First-principles data

formula & symmetry & system & functional & remark & VBM depth below vacuum [eV] \\
\hline
(010) Na2Cu2ZrS4 surface & C2/m & 3.7 Å film & DFT-HSE06 & - & 5.75 \\
(001) EuSnF7 surface & P2_1 & 8.1 Å film & DFT-r2SCAN & - & 9.42 \\
BaCdBiF & - & (100) slab, about 9 Å thick (on the ordered crystal's own axes), with As for the outermost Bi & AM05 & - & 2.32 \\
ZrS2Br2 & - & Cl-on-Br substitution in a sheet, 6.25% Cl & TASK & doubtful: the result may have an error that comes from the set-up or the analysis & 6.50 \\
(11-20) HgSbAs surface & R3m & 7.8 Å film & DFT-HSE06 & - & 5.09 \\
(010) Al3B2P4As surface & Cm & 3.6 Å film & r2SCAN+D3(BJ) & - & 5.80 \\
ZrSnS4 & P2_1/m & free-standing 2D crystal, 2 layers & r2SCAN+D3(BJ) & - & 6.95 \\
Rb2CdF2Cl2 & - & (100) slab, about 9 Å thick (on the ordered crystal's own axes) & DFT-HSE06 & - & 7.09 \\
(100) ordered Cd0.8Hg0.2S0.8Te0.2 surface & Imm2 & 8.5 Å film & DFT (LDA) & - & 5.52 \\
Si7C & I-42m & (100) surface, 5.2 Å film & DFT-r2SCAN & - & 4.46 \\
(001) CsHg2GaTe4 surface & I222 & 18.9 Å film & PBEsol+D3 & - & 5.24 \\
Li2TlAsI6 & - & (11-20) slab, about 11 Å thick (on the ordered crystal's own axes), with Br for the outermost I & HSE12 & doubtful: a label or description may not fit the structure that was computed & 6.70 \\
Sb2SeTe2 & P-1 & free-standing 2D crystal, 1 layer & r2SCAN+D3(BJ) & - & 5.20 \\
(10-11) potassium metaniobate surface & R-3 & 9.1 Å film & MS0 & - & 6.03 \\
(100) NaAcPb2S4 surface & I4/mmm & 14.8 Å film & DFT-PBEsol & - & 4.31 \\
(100) Ga2AlN2P surface & Imm2 & 8.5 Å film & HISS & - & 6.38 \\
(11-20) ordered GeS0.5Te0.5 surface & R3m & 4.0 Å film & DFT-PBEsol & - & 4.90 \\
(010) BaTeI surface & Immm & 9.7 Å film & HSE12 & - & 5.34 \\
ScBr2I & C2/m & free-standing 2D crystal, 1 layer & rVV10 & - & 6.78 \\
YHOSe & P21/m & (100) surface, 20.6 Å film & DFT-HSE06 & - & 5.69 \\
BaBi2O4 & C2/m & free-standing 2D crystal, 2 layers & TASK & - & 4.63 \\
FrAt & Pm-3m & (110) surface, 16.5 Å film & DFT-HSE06 & - & 5.29 \\
SnGeSeTe & R3m & (11-20) surface, 6.3 Å film & WC & - & 4.85 \\
(010) ordered Ga0.4Al0.6As0.6Sb0.4 surface & Imm2 & 8.3 Å film & DFT-HSE06 & - & 5.18 \\
(001) Na2HgF4 surface & C2/m & 10.2 Å film & DFT-r2SCAN & - & 6.95 \\
(11-20) ordered Hg0.4Zn0.6Se0.6Te0.4 surface & R3m & 4.2 Å film & HSE12 & - & 6.18 \\
CsLiTiF6 & P312 & (11-20) surface, 10.6 Å film & DFT-HSE06 & - & 8.14 \\
(010) Nb3AsP2 surface & Fdd2 & 14.3 Å film & DFT-r2SCAN & - & 3.96 \\
MgHfO3 & R-3 & (10-11) surface, 8.7 Å film & HSEsol & - & 7.43 \\
(100) K5H4F surface & Immm & 3.9 Å film & r2SCAN+rVV10 & - & 3.65 \\
(010) Mg2AgInSe4 surface & Cm & 8.5 Å film & r2SCAN+rVV10 & - & 5.79 \\
FrYO2 & P63/mmc & (11-20) surface, 3.5 Å film & HISS & - & 5.31 \\